Calculated properties

DFT (PBEsol) run on rhombohedral AgHF2 (#166), on the lattice of NaHF2 finished: nearest-neighbor distance averaged over all atoms = 1.419 angstrom, ⟨dNN⟩ (Ag site, 6-fold coordination) = 2.320 angstrom
DFT (PBE) run on hexagonal Ag2O (#164), +2% uniaxial strain along [11-20], other dimensions held finished: nearest-neighbor distance averaged over all atoms = 2.337 angstrom, shortest bond length from Ag to its first coordination sphere = 2.337 angstrom, maximum distance from Ag to its first-shell neighbors = 2.362 angstrom
DFT (r2SCAN) run on Bi3SbTe6, sheet, +2% uniaxial strain along a shortest lattice vector (remark: doubtful: the cell may not be fully relaxed) finished: nearest-neighbor distance averaged over all atoms = 3.065 angstrom, shortest bond length from Te to its first coordination sphere = 2.945 angstrom, maximum distance from Te to its first-shell neighbors = 3.302 angstrom
DFT (PBEsol) run on monoclinic Zr6CN5 (#12), on the lattice of Ti6CN5 finished: nearest-neighbor distance averaged over all atoms = 2.108 angstrom, ⟨dNN⟩ (Zr site, 6-fold coordination) = 2.111 angstrom
DFT (PBE) run on WSSe, sheet, +1.6% biaxial strain in its plane finished: nearest-neighbor distance averaged over all atoms = 2.477 angstrom, separation of the outermost nuclei along the surface normal = 3.216 angstrom, shortest bond length from Se to its first coordination sphere = 2.552 angstrom, maximum distance from Se to its first-shell neighbors = 2.552 angstrom
DFT (PBEsol) run on hexagonal Sn4MgO5 (#186), on the lattice of MgZn4O5 finished: nearest-neighbor distance averaged over all atoms = 2.012 angstrom, ⟨dNN⟩ (Sn site, 4-fold coordination) = 2.126 angstrom
PBE+D3(BJ) run on trigonal Ga7InTe3Se5 (#156), +1.12% shear strain between [11-20] and [0001] finished: nearest-neighbor distance averaged over all atoms = 2.531 angstrom, shortest bond length from In to its first coordination sphere = 2.619 angstrom, maximum distance from In to its first-shell neighbors = 2.635 angstrom
DFT (PBEsol) run on Hg2STe (R3m), on the lattice of Cd2STe finished: nearest-neighbor distance averaged over all atoms = 2.597 angstrom, ⟨dNN⟩ (Hg site, 4-fold coordination) = 2.675 angstrom
DFT (PBE) run on orthorhombic IrRhO4 (#65), +2% biaxial strain in the (100) plane, other dimensions held finished: nearest-neighbor distance averaged over all atoms = 1.993 angstrom, shortest bond length from Ir to its first coordination sphere = 1.956 angstrom, maximum distance from Ir to its first-shell neighbors = 2.031 angstrom
DFT (PBEsol) run on orthorhombic Zn2CdO3 (#44), +1.5% biaxial strain in the (001) plane, other dimensions held finished: nearest-neighbor distance averaged over all atoms = 2.020 angstrom, shortest bond length from Zn to its first coordination sphere = 1.980 angstrom, maximum distance from Zn to its first-shell neighbors = 2.002 angstrom
rev-vdW-DF2 run on trigonal PtTi2S2Se4 (#156), on the lattice of Sn2PtS2Se4 finished: nearest-neighbor distance averaged over all atoms = 2.549 angstrom, ⟨dNN⟩ (Ti site, 6-fold coordination) = 2.593 angstrom
DFT (PBEsol) run on BaSrHf2O6 (P4/mmm), +3% biaxial strain in the (110) plane, other dimensions held finished: nearest-neighbor distance averaged over all atoms = 2.264 angstrom, shortest bond length from Ba to its first coordination sphere = 2.917 angstrom, maximum distance from Ba to its first-shell neighbors = 3.022 angstrom
DFT (PBE) run on hcp Au (#194), +1.6% biaxial strain in the (11-20) plane, other dimensions held finished: nearest-neighbor distance averaged over all atoms = 2.921 angstrom, shortest bond length from Au to its first coordination sphere = 2.921 angstrom, maximum distance from Au to its first-shell neighbors = 3.008 angstrom
DFT (PBEsol) run on MoReSe4, sheet finished: nearest-neighbor distance averaged over all atoms = 2.501 angstrom, separation of the outermost nuclei along the surface normal = 3.584 angstrom, lattice constant a = 3.189 angstrom, lattice parameter b = 5.672 angstrom, ⟨dNN⟩ (Re site, 6-fold coordination) = 2.507 angstrom
PBE+D3(BJ) run on SnSe2 (P-3m1), on the lattice of SnS2 finished: nearest-neighbor distance averaged over all atoms = 2.669 angstrom, ⟨dNN⟩ (Se site, 3-fold coordination) = 2.669 angstrom
PBE+D3(BJ) run on InSbS3 (C2/m), on the lattice of BiSbS3 finished: nearest-neighbor distance averaged over all atoms = 2.547 angstrom, ⟨dNN⟩ (In site, 5-fold coordination) = 2.627 angstrom
DFT (PBEsol) run on cubic Ti2C, +1.6% biaxial strain in the (110) plane, other dimensions held finished: nearest-neighbor distance averaged over all atoms = 2.100 angstrom, shortest bond length from C to its first coordination sphere = 2.096 angstrom, maximum distance from C to its first-shell neighbors = 2.108 angstrom
DFT (r2SCAN) run on Cd3SnTe4 (P4/mmm), on the lattice of Pb3SnTe4 finished: nearest-neighbor distance averaged over all atoms = 3.181 angstrom, ⟨dNN⟩ (Cd site, 6-fold coordination) = 3.239 angstrom
DFT (PBE) run on orthorhombic Ni3Pd2PtSi3 (#38), +3.38% shear strain between [010] and [001] finished: nearest-neighbor distance averaged over all atoms = 2.363 angstrom, shortest bond length from Pd to its first coordination sphere = 2.430 angstrom, maximum distance from Pd to its first-shell neighbors = 2.789 angstrom
DFT (PBE) run on tetragonal AlCuLa2 (#123), -1.5% uniaxial strain along [001], other dimensions held finished: nearest-neighbor distance averaged over all atoms = 3.197 angstrom, shortest bond length from La to its first coordination sphere = 3.177 angstrom, maximum distance from La to its first-shell neighbors = 3.947 angstrom
DFT (PBE) run on SnSi5C6 (Cm), +1.5% uniaxial strain along [001], other dimensions held finished: nearest-neighbor distance averaged over all atoms = 1.916 angstrom, shortest bond length from C to its first coordination sphere = 1.843 angstrom, maximum distance from C to its first-shell neighbors = 2.166 angstrom
DFT (PBEsol) run on cubic Ru2Ta (#227), on the lattice of TaFe2 finished: nearest-neighbor distance averaged over all atoms = 2.506 angstrom, ⟨dNN⟩ (Ru site, 6-fold coordination) = 2.369 angstrom
PBE+D3(BJ) run on trigonal BiSbTe2 (#156), +2.4% biaxial strain in the (0001) plane, other dimensions held finished: nearest-neighbor distance averaged over all atoms = 3.092 angstrom, shortest bond length from Te to its first coordination sphere = 3.045 angstrom, maximum distance from Te to its first-shell neighbors = 3.480 angstrom
DFT (PBEsol) run on tetragonal NiPtFe2 (#139), on the lattice of Fe2CoNi finished: nearest-neighbor distance averaged over all atoms = 2.467 angstrom, ⟨dNN⟩ (Pt site, 12-fold coordination) = 2.482 angstrom